{"compound": "TiBr₃(ads) on Al₃Ti(110) with Al termination", "method": "detailed balance with unit sticking on optB88-vdW//rev-vdW-DF2", "remark": "the same calculation in rev-vdW-DF2 missed its lab check on binding energies; the program warned about an electronic state", "log10 of the thermal desorption rate constant k_des in s⁻¹ at 200 °C": -10.3, "log10 of the thermal desorption rate constant k_des in s⁻¹ at 300 °C": -5.5, "log10 of the thermal desorption rate constant k_des in s⁻¹ at 400 °C": -2.1}
{"compound": "GaP (gallium(III) phosphide)", "space_group": "#186", "system": "γ-line for a rigid shift of 1/3[21̄1̄0] on the (0001) plane, shuffle-set slip", "method": "HSE06 on r²SCAN geometries", "remark": "not checked against measurements", "unstable stacking energy, atoms relaxed only perpendicular to the fault plane [mJ/m²]": 1606}
{"compound": "gas-phase reaction AlHF2 → AlHF + F", "method": "a collision-limit estimate on r²SCAN-D4//PBE0-D3(BJ) with Lindemann falloff", "remark": "not checked against measurements", "upper bound on the rate constant as log10(k/s⁻¹), 300 °C, 100 Pa N₂": -44.9}
{"compound": "C_O near the a-SiO₂/a-InGaZnO₄ interface (model 2)", "system": "2.0 Å deep in a-InGaZnO₄, measured from interface 1", "method": "r²SCAN", "remark": "one site in one model; one charge is only metastable; the glass itself may hold the carrier; includes a wider rearrangement of the stack; the same calculation in HSE06 missed its lab check", "Fermi level above the amorphous InGaZnO₄ VBM at which charge states +1 and 0 have equal formation energy [eV]": 1.91}
{"compound": "ligand-exchange equilibrium [Mn(H₂O)₆]²⁺ + C₂H₈N₂ ⇌ [Mn(C₂H₈N₂)(H₂O)₄]²⁺ + 2 H₂O in water", "system": "ligand, in any protonation state: ethylenediamine", "method": "ωB97M-V/SMD//B3LYP-D4 with no outer waters", "remark": "this method missed its lab check; the method's mean absolute error on like measurements is 8.1 log units", "log10 of the complex formation constant at 25 °C": 8.7, "ΔrG° at 25 °C [kJ mol⁻¹]": -49.6}
{"compound": "Mo(NH₃)Br₄* rearrangement to Mo(HBr)(NH₂)Br₃* over Mo/N-terminated β-Mo₂N(001)", "method": "harmonic transition-state theory on RPBE//rev-vdW-DF2", "decadic logarithm of the forward rate coefficient in s⁻¹ at 200 °C": -1.6, "decadic logarithm of the forward rate coefficient in s⁻¹ at 300 °C": 0.8, "decadic logarithm of the forward rate coefficient in s⁻¹ at 400 °C": 2.4, "log10 of the reverse rate coefficient in s⁻¹ at 300 °C": 10.3}
{"compound": "splitting of surface-bound N₂H₄ into 2 surface-bound NH₂ fragments on the (110) face of molybdenum already carrying 12.5 NH per square nanometer", "system": "supercell area of 1.12 nm²", "method": "harmonic transition-state theory on rev-vdW-DF2", "remark": "this method missed its lab check on clean surfaces' barriers; the barrier may be too high, as the path starts above the reactants' lowest state", "decadic logarithm of the forward rate coefficient in s⁻¹ at 200 °C": 2.0, "decadic logarithm of the forward rate coefficient in s⁻¹ at 300 °C": 3.8, "decadic logarithm of the forward rate coefficient in s⁻¹ at 400 °C": 5.1, "300 °C reverse rate constant per site at unit coverages, log10(k/s⁻¹)": -16.8, "base-10 logarithm of the reaction probability per incident gas molecule at 300 °C, if not blocked by the layer": -7.0}
{"compound": "RuH₂(PF₃)/RuAl(100) (Al-terminated, Al precoverage 7.4 nm⁻²)", "system": "supercell area of 1.07 nm²", "method": "RPBE//rev-vdW-DF2", "remark": "the same calculation in rev-vdW-DF2 missed its lab check on clean surfaces", "formation energy relative to Ru(s), HF(g), PH₃(g) and H₂(g) [eV]": -3.44, "weakening of adsorption relative to the clean surface (positive if weaker) [eV]": -0.61}
{"compound": "NiAl", "space_group": "Pm-3m", "system": "free-standing 1.21 nm thick (110) film, 6 atomic layers, with 8.6 Cl atoms/nm² adsorbed in an ordered layer on the top face, 300 K, current along [001], by projection on atomic spheres", "method": "r²SCAN", "remark": "the adsorbed atoms are so close that they probably repel and overlap", "proportion of the total ballistic conductance G_bal on the Al and Ni atoms of plane 6 from the top [%]": 20.5}
{"compound": "an isolated pair of neutral Ag and Ir atoms", "system": "lowest electronic state found, spin-unrestricted", "method": "scalar-relativistic r²SCAN", "remark": "spin-contaminated, so the true ground state's may differ", "number of spin-up minus spin-down electrons with the atoms 0.45 Å apart": 2, "number of spin-up minus spin-down electrons with the atoms 0.5 Å apart": 0.00, "number of spin-up minus spin-down electrons with the atoms 0.6 Å apart": 0.00, "number of spin-up minus spin-down electrons with the atoms 0.7 Å apart": 0.00}
{"compound": "GaN (gallium(III) nitride)", "space_group": "#186", "system": "wurtzite, (0001)[11̄00] shear at a fixed hydrostatic pressure of 8 GPa, other stress components relaxed, stress and strain relative to the hydrostatic state", "method": "HSE06 on r²SCAN geometries", "remark": "not checked against measurements", "ideal shear strength (estimated at the r2SCAN peak strain) [GPa]": 21.2}
{"compound": "ion-pair production in the gas phase (e + TiF(OH)₃ → TiF(OH)₂⁺ + OH⁻ + e)", "method": "CCSD(T)//ωB97X-D3(BJ)", "remark": "not checked against measurements", "thermodynamic threshold energy at 0 K [eV]": 10.78}
{"compound": "otherwise H-covered Si(110)", "system": "reaction Ge2H6(g) → GeH3* + GeH3* (dissociative adsorption) at two bonded surface atoms (bare Si and bare Si), 1.25 nm² cell", "method": "r²SCAN+rVV10", "remark": "not checked against measurements; other bonds change too; the product isn't quite the equation's", "reaction energy with the separated reactants as the zero of energy, to the product [eV]": -1.16}
{"compound": "isolated system of one neutral arsenic atom and one neutral krypton atom", "system": "lowest electronic state found, relative to the separated-atom limit", "method": "scalar-relativistic PBE0", "remark": "not checked against measurements", "interaction energy at a separation of 2.2 Å [eV]": 2.347, "interaction energy at a separation of 2.4 Å [eV]": 1.758, "interaction energy at a separation of 2.6 Å [eV]": 1.011, "interaction energy at a separation of 2.8 Å [eV]": 0.549, "interaction energy at a separation of 3 Å [eV]": 0.292, "interaction energy at a separation of 3.25 Å [eV]": 0.127}
{"compound": "SiF3 adsorbed on Si-terminated tetragonal MoSi2(112) precovered with 14.5 F per nm²", "system": "1.24 nm² cell", "method": "r²SCAN+rVV10//rev-vdW-DF2", "remark": "the same calculation in rev-vdW-DF2 missed its lab check on clean surfaces; the surface itself rearranges; the layer rearranges into a higher form than its reference, and a lower one may exist; an adsorbed state may be short-lived; the layer has a lower arrangement that the search missed; may include a further rebuilding of the surface", "E_form (ref. HF(g), SiH₄(g), H₂(g)) [eV]": -3.76, "weakening of adsorption relative to the clean surface (positive if weaker) [eV]": 1.18}
{"compound": "hydroxylated α-Al₂O₃ (0001) facet with bridge-bonded OH at a surface concentration of 15.3/nm²", "system": "surface O atom (bonded to 2 Al, and to In of the adsorbate; accepting an H bond from O; level with the adsorbate-free surface's top heavy atom) beside the adsorbed product of the step O-H* + InMe3 → O-InMe2* + CH4, surface concentration Γ = 0.73 nm⁻²", "method": "r²SCAN+rVV10", "remark": "the product may have lower forms", "shortest O–Al bond length [Å]": 1.79, "maximum bond distance r_max(O–Al) [Å]": 1.88, "oxygen–indium bond distance to the adsorbate [Å]": 2.06, "length of the hydrogen bond accepted from oxygen, measured between H and the acceptor [Å]": 2.08}